clean amorphous InGaZnO4 surface, etch step *In + *OH + HCl(g) → *In-Cl + H2O(g) (HCl turning OH into H2O, with its Cl going to In; once the site has reacted with 1 HCl), periodic surface cell, 1.16 nm² in area; rev-vdW-DF2//r²SCAN+rVV10 (remark: not checked against measurements; one patch of a glass that a learned potential made; other bonds change too; the path doesn't form the gaseous product; the reference surface relaxed to a lower form); reverse activation barrier relative to the adsorbed products: 1.10 eV
interstitial Nb in amorphous TiSi, largest interstitial voids as initial sites, relaxed, arithmetic mean over sites; r2SCAN meta-GGA (remark: not checked against measurements; a learned potential made the glass); incorporation energy with respect to bulk Nb: -0.08 eV
Si0.5Ge0.5(100)-(2×1), with one H on each dimer atom, etch step H2O2(g) → H2O (near the surface, with no covalent bond to it) + O (on a further Si and a further Si), with the surface's Si-Si parted (the first reaction of H2O2 near the Si-Ge back bond of (*Ge)2(*GeH)SiH), near the site: one Ge that starts bonded to Si at 2.39, Si at 2.40, Si at 2.44 and Ge at 2.45 Å, 1.22 nm² cell; HSE06-D3(BJ)//r²SCAN+rVV10 (remark: not checked against measurements; one random arrangement of the alloy); adsorption energy E_ads before reaction (negative = exothermic): -0.28 eV; energy of reaction (infinitely separated reactants to product): -4.84 eV
single Co adatom on α-cristobalite SiO2(101) with 4.9 single silanols per nm², not reacted with the substrate; rev-vdW-DF2 (remark: the same calculation in r2SCAN+rVV10 missed its lab check); E_bind vs. free atom (> 0 if bound): 0.65 eV
bare Cu(111), ordered monolayer of the phosphonic acid C12H27O3P (R-PO(OH)2 → RPO3* + H2, R = dodecyl); optB88-vdW on rev-vdW-DF2 geometries (remark: not checked against measurements; a small difference, which magnifies errors; at one density or more, the molecules pull a cation off the surface, and may etch it); reaction energy ΔEr per molecule inserted into the monolayer (from 4.55 to 5.21 molecules/nm², negative if downhill): -0.8 eV
IrAl (Pm-3m), random distribution of Ti on the Al sublattice, 2.8 defects per 100 lattice sites, i.e. 6% of the Al sublattice, static lattice, directionally averaged; LDA + Kubo-Greenwood on PBEsol geometries (remark: the extrapolation to zero broadening is over 20% unsure; spin-orbit coupling, which is left out, would probably raise it); residual (zero-temperature) resistivity: 45.7 μΩ·cm; specific residual resistivity of the defects ρ0/c: 16 μΩ cm per % of sites
amorphous indium gallium zinc oxide with an atomic ratio of In:Ga:Zn = 1:4:1, Ga atom (bonded to 4 O; 2.84 Å from the defect) at interstitial H (charge -1; as H on metal; nearest metals Ga at 1.6 Å, Zn at 1.8 Å, Ga at 2.8 Å, Ga at 2.9 Å and Ga at 3.0 Å); HSE06 on r²SCAN geometries (remark: such values missed their lab check; a learned potential made the glass; usually not the lowest form at this charge); ⁷¹Ga C_Q: -23.8 MHz
silicon (Si) (Fd-3m), substitutional Ir on the Si site at the 30° Shockley partial dislocation, Burgers vector 1/6⟨112⟩, line along ⟨110⟩, glide plane (111), core structure: glide set, with its core atoms paired along the line, one defect per 15.4 Å of line; r2SCAN meta-GGA (remark: this method missed its lab check); Eb to the dislocation (Eb > 0 attractive), EF − E_VBM = 0.14 eV: 0.09 eV; Eb to the dislocation (Eb > 0 attractive), EF − E_VBM = 0.73 eV: 0.90 eV
amorphous indium gallium zinc oxide with an atomic ratio of In:Ga:Zn = 2:1:2, O atom (neighbours Ga at 1.81 Å (which has 4 O), Zn at 2.01 Å (3 O), In at 2.43 Å (6 O), In at 2.51 Å (6 O); 3.15 Å from the defect) at an O vacancy (charge 0; the missing O was bonded to 3 In and 1 Zn; nearest metals In at 1.7 Å, Zn at 1.8 Å, In at 2.1 Å, In at 2.6 Å and Zn at 3.5 Å); r²SCAN with half a core hole (remark: such values missed their lab check; a learned potential made the glass); change in oxygen K-edge X-ray absorption onset energy from that of the same atom without the defect: -0.19 eV; shift of the intensity-weighted mean energy of the O K-edge absorption vs. the same atom with the defect absent: -0.44 eV
cadmium sulphide (CdS) (P6_3mc), hexagonal wurtzite, shear plane (0001), shear direction [1-100], cell otherwise free to deform; RPBE (remark: the same calculation in r2SCAN missed its lab check); ideal shear strength τ_max (first peak of true stress vs. strain): 3.23 GPa
4H-SiC (P63mc), Al on Si's site next to vanadium (V, which isn't a vacancy) on Si's site, 4H polytype, charge -1, spin 1/2, on the hexagonal site of Si and the quasi-cubic site of Si, about Cs symmetry, nucleus: C with 2 Si at 1.84 Å, 1 V at 1.92 Å and 1 Al at 2.00 Å, 1.92 Å from the atom with the most spin; r²SCAN on HSE06 geometries (remark: in a test radical the isotropic part was over 25% off the all-electron value); ¹³C isotropic hyperfine parameter a_iso: -20.3 MHz; dipolar part of the ¹³C hyperfine interaction, (A∥ − A_iso)/2: -2.57 MHz
substitutional Mn on the Ni site at the Σ7(321)[-111] symmetric tilt grain boundary in CsCl-type NiAl, number of solute atoms per unit GB area = 3.26 nm⁻²; DFT-LDA; magnetic moment of the Mn impurity: 2.68 μB
gaseous WF5(OSiMe3), name: pentafluoro(trimethylsiloxo)tungsten; G0W0@ωB97X-D3(BJ)//ωB97X-D3(BJ) (remark: not checked against measurements); negative of the energy of occupied level 19 relative to vacuum, counted from the highest, degenerate levels grouped: 22.9 eV; negative of the energy of occupied level 20 relative to vacuum, counted from the highest, degenerate levels grouped: 23.8 eV; negative of the energy of occupied level 21 relative to vacuum, counted from the highest, degenerate levels grouped: 31.0 eV; negative of the energy of occupied level 22 relative to vacuum, counted from the highest, degenerate levels grouped: 36.3 eV; negative of the energy of occupied level 23 relative to vacuum, counted from the highest, degenerate levels grouped: 37.1 eV
sapphire (aluminum(III) oxide), Bi-on-Al substitution, spin state with total moment 0 μB for defect charge 0 and 1 μB for defect charge -1; DD-r²SCAN (remark: from an extrapolated curve; such barriers missed their lab check, and real ones can be far lower); Eb,n (classical, CC diagram, q = 0 before capture): 0.02 eV
HF2⁻ attack in aqueous solution that breaks the Si–Si bond of SiH-Si below the dimer of a nine-atom Si(100) cluster passivated with hydrogen, explicit solvation by 3 further H2O, 1 mol dm⁻³ etchant, associative mechanism as an alternative to the lowest route found; LC-ωPBE-D3(BJ)/SMD//B3LYP-D4 (remark: this method missed its lab check; rough, as a constrained structure stands in for a saddle); activation free energy at 25 °C (largest rise from the reactants or any earlier minimum): 124.1 kJ mol⁻¹
amorphous indium gallium zinc oxide with an atomic ratio of In:Ga:Zn = 1:2:1, O atom (bonded to 3 Ga; 2.88 Å from the defect) at an O vacancy holding one H (charge -1; as H on metal; the missing O was bonded to 1 In and 2 Ga; nearest metals Ga at 1.7 Å, Ga at 2.1 Å, Ga at 2.5 Å, In at 3.2 Å and In at 3.4 Å); r2SCAN meta-GGA (remark: such values missed their lab check; a learned potential made the glass; metals trap two of the electrons, and in HSE06 such forms are almost never as stable as charge +1; includes a lasting rearrangement of the glass); ¹⁷O QCC (C_Q): 5.50 MHz; EFG asymmetry parameter η: 0.65
the gas-phase oxidative addition Rh(Me-amd)(CO)2 + GeH4 → RhH(Me-amd)(GeH3)(CO)2, Me-amd: N,N'-dimethylacetamidinate; ωB97M-V//ωB97X-D3(BJ) (remark: this method missed its lab check on activation energies); enthalpic barrier at 298 K from infinitely separated reactants along the singlet reaction path: 39.3 kJ mol⁻¹
gaseous Al(O)H, name: hydridooxoaluminium; G0W0@ωB97X-D3(BJ)//ωB97X-D3(BJ) (remark: not checked against measurements); negative of the energy of occupied level 2 relative to vacuum, counted from the highest, degenerate levels grouped: 11.1 eV; negative of the energy of occupied level 3 relative to vacuum, counted from the highest, degenerate levels grouped: 15.0 eV; negative of the energy of occupied level 4 relative to vacuum, counted from the highest, degenerate levels grouped: 26.4 eV
C-type yttria, substitutional Ni on the Y site (Ni_Y), Y site, CN = 6 (O), d_avg = 2.28 Å, M = 1 μB (q = -2), 0 μB (q = -3), metastable at q = -3; r2SCAN meta-GGA (remark: it has rearranged away from the named sites; a lower electronic state was found; the host also self-traps holes; such values missed their lab check); free-to-bound emission linewidth at 0 K (hole capture in charge state -3): 0.44 eV
MoF6* dissociation to MoF5* + F* on F/Mo(321) with an initial coverage of 10.8 F atoms/nm², slab area 1.11 × 10⁻¹⁴ cm² per cell; RPBE//rev-vdW-DF2 (remark: any barrier to entering the layer is left out); transition-state energy relative to the gas-phase reactant: 0.47 eV
reaction Si2H6* → 2 SiH3* on Ru/Si-terminated CsCl-type RuSi(110) precovered with 3.1 PF3 per nm², slab area 0.97 × 10⁻¹⁴ cm² per cell; rev-vdW-DF2 (remark: this method missed its lab check on clean surfaces' barriers; an adsorbate has partly split; it may split as it lands; the barrier may be too low, as DFT didn't follow the whole path); energy barrier for the surface reaction from the adsorbed initial state: 0.97 eV
gaseous ZrH2F, name: fluorodihydridozirconium; binary-encounter-Bethe (BEB) theory on G0W0 levels//ωB97X-D3(BJ) (remark: not checked against measurements); Maxwellian EII rate coefficient at kT_e = 2 eV: 4.4e-16 m³/s; Maxwellian EII rate coefficient at kT_e = 3 eV: 2.7e-15 m³/s; Maxwellian EII rate coefficient at kT_e = 5 eV: 1.4e-14 m³/s; Maxwellian EII rate coefficient at kT_e = 10 eV: 6.1e-14 m³/s
non-crystalline Ga-Zn oxide of metal composition Ga:Zn = 1:2, O atom (bonded to 4 Zn; 3.10 Å from the defect) at an O vacancy holding one H (charge +1; as H on metal; the missing O was bonded to 4 Zn; nearest metals Zn at 1.7 Å, Zn at 1.9 Å, Zn at 2.1 Å, Zn at 2.4 Å and Zn at 3.4 Å); LAK on r²SCAN geometries (remark: such values missed their lab check; a learned potential made the glass; the sign means little, as η is near 1); ¹⁷O QCC (C_Q): 2.03 MHz
gas-phase ligand-exchange reaction NbBr5 + SiH2I2 → NbBr4I + SiH2BrI; ωB97X-D3(BJ); activation entropy ΔS‡ at 298 K and 1 bar for the singlet pathway from isolated reactants: -188.0 J/(mol K); ZPE contribution to ΔH‡ relative to the separated reactants on the singlet surface: 2.6 kJ mol⁻¹
H2 on Al3Ti(110) with Al termination and an H precoverage of 21.4 per nm², slab area 1.4 × 10⁻¹⁴ cm² per cell; rev-vdW-DF2 (remark: this method missed its lab check on clean surfaces); adsorbate binding energy (negative = attractive): -0.08 eV; weakening of adsorption relative to the clean surface (positive if weaker): -0.03 eV
ordered Hf0.5Zr0.5O2 (Pc), La-C pair (La_Zr–C_O), ordered alloy, lowest-energy configuration for each charge state; DD-r²SCAN (remark: not checked against measurements); lowest principal elastic dipole moment at charge +1 and EF = Ev (positive sign: defect expands the lattice): 11.1 eV; P2 (principal elastic dipole components ordered P1 ≤ P2 ≤ P3, positive = expansive), q = +1, EF = E_VBM: 18.3 eV; P1 in the +1 charge state for EF = Ev (elastic dipole principal values ordered P1 ≥ P2 ≥ P3, positive for dilatation of the crystal): 36.7 eV
amorphous Si40O70 cell representing SiOₓ at x = 1.75, one NH3 molecule, most stable site in a single supercell, center 2.4 Å from the nearest unperturbed host atom, shortest guest–host distance d(N–Si) = 2.04 Å; r²SCAN+rVV10 (remark: not checked against measurements; the glass is a bond-switching model); solution energy (relative to the free gas, negative if bound): -0.71 eV; solution-energy zero-point correction ΔE_ZPE: 0.15 eV
the aqueous cleavage of the Ge-Ge bond of Ge(GeH3)3-GeH3 (a cluster model of germanium) by OH⁻ with N(CH3)4⁺, 3 further explicit waters, etchant at 1 mol/L, its parts already together, direct path with no adduct; ωB97M-V/SMD//B3LYP-D4 (remark: this method missed its lab check; no saddle was found, so a constrained structure stands in for it); G_rel of the first TS (Ge-O forming, Ge-Ge breaking) at 25 °C, referenced to the free reactants: 90.9 kJ mol⁻¹
sinoite (disilicon dinitride oxide), substitutional vanadium on the Si site, energetically preferred configuration in each charge state; HSE06 hybrid DFT (remark: the supercell may bias an open shell's anisotropy; not checked against measurements); formation energy shift per percent of tensile biaxial (001) strain, q = -1, at EF = EV: -207 meV/%; strain sensitivity of the charged-state formation energy at the VBM, q = -1, uniaxial tensile stress along [100], signed per unit tensile strain: -115 meV/%
baddeleyite-type hafnia, Zr-N pair (Zr_Hf–N_O), charge -1, on the O site with 4 Hf at 2.14 to 2.25 Å, atom: N with 3 Hf at 2.10 to 2.16 Å, 1 Zr at 2.17 Å and 4 O at 2.58 to 2.70 Å, part of the defect; HSE06 ΔSCF on r²SCAN geometries (remark: such values missed their lab check); N 1s BE shift referenced to the nitrogen-on-oxygen defect with charge -1: 0.01 eV
(001)-oriented polar orthorhombic ZrO2 (space group Pca2_1) between short-circuited (110)-oriented tungsten electrodes, 8 cation planes thick, bcc W strained to fit the film, abrupt single-domain model, polarization counted from cubic fluorite, with 1/2 N added for each outermost cation at its top interface; r²SCAN+rVV10 (remark: not checked against measurements); ΦBn(P↑) − ΦBn(P↓), averaged over both interfaces: -0.19 eV; up-polarity energy with respect to down polarity: 0.01 J/m2; voltage on the top electrode that equalizes the depths of the two ferroelectric wells, to first order: -0.01 V
zinc-blende gallium(III) phosphide (F-43m), Mg-Cd pair (Mg_Ga–Cd_Ga), charge -1, spin 1/2, about Cs symmetry, nucleus: P with 3 Ga at 2.33 to 2.35 Å and 1 Cd at 2.52 Å, 3.92 Å from the atom with the most spin; HSE06 hybrid DFT; Voronoi atomic spin population ρ: 0.143 electrons; l = 0 projected spin population in the atom's PAW sphere: 0.005 electrons; integrated p spin density inside the atomic PAW sphere: 0.086 electrons